Calculated properties

| crystal | symmetry | case | functional | remark | result |
|---|---|---|---|---|---|
| amorphous InGaZnO4 | - | O atom (bonded to 2 In and 1 Ga; 1.93 Å from the defect) at interstitial H (charge -1; as a hydroxyl; nearest metals In at 2.6 Å, Zn at 2.6 Å, Ga at 2.7 Å, Ga at 2.8 Å and In at 3.0 Å) | r2SCAN | such values missed their lab check; a learned potential made the glass; metals trap two of the electrons, and in HSE06 such forms are almost never as stable as charge +1; includes a lasting rearrangement of the glass; the sign means little, as η is near 1 | C_Q(¹⁷O) 3.84 MHz; quadrupole asymmetry parameter η 0.99 |
| amorphous SiO2 surface with an OH density of 4.1 nm⁻² | - | reaction O-H* + SiHCl3 → O-SiCl3* + H2, 1.45 nm² cell, gas at 10 Pa | transition-state theory on optB88-vdW//r2SCAN+rVV10 | r2SCAN+rVV10 missed its lab check on sticking probabilities; one patch of a glass that a learned potential made; the slab has a lower form; with estimated vibrations | log10(k/s⁻¹) from the adsorbed state at 250 °C -2.6 |
| gas-phase dissociative ionization e⁻ + SiMe3(dmae) → SiMe2(dmae)⁺ + CH3 + 2 e⁻ | - | dmae: 2-dimethylaminoethoxo | ωB97M-V//ωB97X-D3(BJ) | not checked against measurements | thermochemical threshold at 0 K 7.72 eV |
| LaRuGe3 (lanthanum ruthenium germanide) | No. 107 | r2SCAN structure | HSE06 + Boltzmann transport with a constant mean free path | not checked against measurements | transverse Lorentz-force magnetoresistance Δρ/ρ (mean over three axes, B × MFP = 100 T nm) 0.48 %; transverse Lorentz-force magnetoresistance Δρ/ρ (mean over three axes, B × MFP = 1000 T nm) 24 %; longitudinal orbital MR ratio [ρ(B) − ρ(0)]/ρ(0) at Bℓ = 100 T nm, three-axis mean 0.16 %; longitudinal orbital MR ratio [ρ(B) − ρ(0)]/ρ(0) at Bℓ = 1000 T nm, three-axis mean 6.9 % |
| clean Si(001)-2×1, with one Sb atom just under the site | - | reaction GeH4(g) → GeH3* + H* (dissociative adsorption) at the two atoms of one dimer (bare Si and bare Si), 2.36 nm² cell | transition-state theory on HSE06-D3(BJ)//r2SCAN+rVV10 | r2SCAN+rVV10 missed its lab check on barriers; a barrierless path may exist; its electronic state is in doubt | log rate (base 10, s⁻¹ per free site) with the gas at 1 Torr as the initial state, at 400 °C 3.6; log rate (base 10, s⁻¹ per free site) with the gas at 1 Torr as the initial state, at 600 °C 3.5; log rate (base 10, s⁻¹ per free site) with the gas at 1 Torr as the initial state, at 800 °C 3.4; log rate (base 10, s⁻¹ per free site) with the gas at 1 Torr as the initial state, at 1000 °C 3.4; log10 of the surface reaction rate constant in s⁻¹, starting from the adsorbed state, at 400 °C 9.2; log10 of the surface reaction rate constant in s⁻¹, starting from the adsorbed state, at 600 °C 9.9 |
| Si(100)-(2×1), with one OH and one H on each dimer, and every OH on the same side of the row | - | surface Si atom (bonded to O and 2 Si, and to F of the adsorbate; 1.5 Å below the adsorbate-free surface's top heavy atom) beside reacted SF6 (split into F4S (with no bond to the surface) and 2 × F (on Si)), coverage 0.85 per nm² | r2SCAN ΔSCF on r2SCAN+rVV10 geometries | its lab check passed, but had no case like this; other products may be lower | binding energy E_b of the silicon 2p3/2 level with respect to the vacuum level of the surface without adsorbates (calibrated to one measured line) 105.51 eV; silicon 2p3/2 core-electron binding energy shift (ΔCEBE) from the same level in the substrate 1.94 eV; initial-state component of the Si 2p3/2 binding energy shift with respect to the substrate line 1.07 eV; final-state (screening) contribution to the Si 2p3/2 binding energy shift from the substrate line 0.87 eV |
| gas-phase reaction GeMe3(NEt2) → GeHMe3 + EtN=CHMe | - | - | PBE0-D3(BJ) | not checked against measurements | enthalpy of activation, ΔH‡, at T = 298 K for one step 302.7 kJ/mol; one-step entropy change on activation at 298 K and 1 bar -3 J/(mol K) |
| gas-phase dissociative ionization e⁻ + WCl5(OEt) → WCl5 + OEt⁺ (rearranged) + 2 e⁻ | - | - | r2SCAN-D4//ωB97X-D3(BJ) | not checked against measurements | thermochemical threshold at 0 K 9.39 eV |
| amorphous In-Zn-O with In:Zn = 1:1 | - | O atom (bonded to 3 In and 1 Zn; 3.74 Å from the defect) at an O vacancy (charge 0; the missing O was bonded to 2 In and 3 Zn; nearest metals Zn at 1.7 Å, In at 2.0 Å, Zn at 2.2 Å, Zn at 2.6 Å and In at 2.6 Å) | LAK on r2SCAN geometries | such values missed their lab check; a learned potential made the glass; the sign means little, as η is near 1 | C_Q(¹⁷O) 2.27 MHz |
| SiO2 on the polar faces of 4H-SiC | - | added F atom (bonded to 1 Si at 1.59 Å; 0.7 Å into the amorphous SiO2 from the interface at the Si face (0001) of 4H-SiC) at a Si dangling bond (backed by three C) with added F (charge 0; 0.1 Å into the 4H-SiC from the interface at the Si face (0001) of 4H-SiC) in a stack | PBEsol ΔSCF on HSE06 geometries | atoms' shifts narrowly missed their lab check; one small model of the interface | XPS binding energy of F 1s with respect to the valence band edge of 4H-SiC, calibrated to a single experimental line 684.68 eV |
| amorphous In-Ga-O with In:Ga = 2:1 | - | O atom (of those within 4 Å) whose 1s level changes most at interstitial H (charge -1) | LAK on r2SCAN geometries | such values missed their lab check; a learned potential made the glass; some sites include a lasting rearrangement of the glass; most sites probably have a lower form | mean absolute ¹⁷O NQCC (C_Q) of 8 oxygen sites 4.01 MHz; ¹⁷O NMR quadrupolar coupling magnitude abs(C_Q), lowest of 8 sites 2.19 MHz; 8-site maximum of the magnitude of C_Q = eQV_zz/h for O-17 5.54 MHz; site-to-site variation in the absolute ¹⁷O quadrupole coupling constant C_Q (1σ, 8 sites) 1.03 MHz |
| w-AlN:In with In at 25% of cation sites | - | stress-free, one quasi-random Al36In12N48 cell | PBEsol | - | static dielectric tensor component ε_11 = ε_22 at constant strain (3 ∥ c) 9.32; c-axis static dielectric constant, strain-clamped 10.82 |
| gaseous BH(OEt)⁺ | - | singlet, cation of: ethoxohydridoboron | ωB97X-D3(BJ) | - | B Hirshfeld charge 0.57 e; Hirshfeld charge of the monatomic H ligand on the B center 0.08 e; Hirshfeld charge on the ethoxy ligand 0.34 e |
| the gas-phase dissociative ionization e⁻ + GaMe2(dmp) → GaMe(dmp) + CH3⁺ + 2 e⁻ | - | dmp: 3-dimethylaminopropyl | r2SCAN-D4//ωB97X-D3(BJ) | not checked against measurements | thermochemical threshold at 0 K 13.20 eV |
| Ti(NH2)Cl*-to-Ti(HCl)(NH)* step over the N/Ti-terminated TiN(100) facet | - | - | r2SCAN+rVV10//rev-vdW-DF2 | the same calculation in rev-vdW-DF2 missed its lab check | reaction barrier measured from the adsorbed reactant 3.42 eV |
| C15b Be5Au | - | r2SCAN structure | r2SCAN with spin–orbit coupling + Boltzmann transport with a constant mean free path | the same calculation in r2SCAN missed its lab check | initial slope dρ_H/dB of the ordinary Hall resistivity at 295 K (negative if electron-like) -1.31 ×10⁻¹⁰ m³/C |